{"formula": "clean GaN(101̄0) surface", "case": "ordered monolayer of C6H6O (R-OH → RO* + H*, R = phenyl, H* on a surface anion), 3.04 molecules per nm², 1 per cell", "xc": "rev-vdW-DF2", "remark": "this kind of calculation missed its lab check; such tilts were far too large", "cant angle of the chains from the surface normal [degrees]": 61}